DFT results

Q: What does r2SCAN+rVV10 give for interstitial hydrogen near the interface between amorphous HfO2 and monolayer MoS2 (inside the amorphous HfO2 film, 4.3 Å off interface 1, +1 state bonded to 1 hafnium and 1 oxygen, -1 state bonded to 2 hafnium) (remark: one site in one model; a metastable level in HSE06; its depth differs with its charge; the same calculation in HSE06 missed its lab check)?
A: The 0/-1 transition energy above the valence-band top of single-layer MoS2 is 0.57 eV.